Computed values

Compound  Symmetry  Method  Result
KAsH2  C2  r²SCAN  electronic dielectric permittivity ε_el (r2SCAN meta-GGA) 3.39
LaCuP  P-6m2  r²SCAN+rVV10  calculated electronic band gap 0.00 eV
Tl3TaO4  Imm2  r²SCAN+rVV10  E_f -1.77 eV/atom
Ba6PbBi2  I4/mmm  r²SCAN  net magnetic moment μ 0.18 μ_B/atom
MoB3  R-3m  isotropic Eliashberg theory in r²SCAN  isotropic Eliashberg T_c 0.9 K
LaPdSnH2  P63/mmc  r²SCAN+rVV10, from the Fermi surface  direction-averaged plasma frequency 4.28 eV
AlBr3  R-3  derived from a calculation of effective masses (r²SCAN on HSE06+D3's structure, without spin-orbit coupling)  max(m_e*, m_h*)/min(m_e*, m_h*) from r2SCAN mean effective masses 2.37
ScRhAl5  P4/mmm  GGA-PBEsol  E_f -0.62 eV/atom
TcOsAl2  P4/nmm  GGA-PBEsol  net magnetic moment μ 0.00 μ_B/atom
Ba3ZrO5  Pmm2  r²SCAN  E_f -3.23 eV/atom
Cs2PdBr4  P4/mmm  r²SCAN+rVV10  net magnetic moment μ 0.00 μ_B/atom
ReTc  Pmma  linear response in PBEsol  electron-phonon coupling strength 0.82
CsInO2  I-42d  r²SCAN  E_f -1.67 eV/atom
UFeB2  Pnma  r²SCAN  net magnetic moment μ 0.36 μ_B/atom
TlAgZrTe3  Cmc21  HSE  calculated electronic band gap 0.87 eV
LaAu5  F-43m  phonons alone in r²SCAN, at 300 K  electron MFP at 300 K from r²SCAN 2.9 nm